Simulation summary

formula  space group  functional  density [g/cm³]  energy above competing phases [meV/atom]  cohesive energy [eV/atom]  states at Fermi level [per eV per atom]
Pb9Te10  No. 166  r2SCAN  7.84  55  2.95  0.67
BaCaNi2Si2  No. 26  r2SCAN  4.42  38  4.32  0.62
Al2Hf5N8  No. 164  r2SCAN  10.31  120  6.86  0.10
NbRh3B  Pm-3m  r2SCAN  10.12  267  6.09  0.79